## amorphous InGaZnO4 with a low mass density of 4.75 g cm⁻³, O atom (bonded to 1 In, 1 Ga and 1 Zn; 3.46 Å from the defect) at interstitial H (charge -1; as H on metal; nearest metals Ga at 1.5 Å, Ga at 3.2 Å and In at 4.0 Å)
LAK on r²SCAN geometries results
remark: such values missed their lab check; a learned potential made the glass; usually not the lowest form at this charge
oxygen-17 quadrupolar coupling C_Q: 2.92 MHz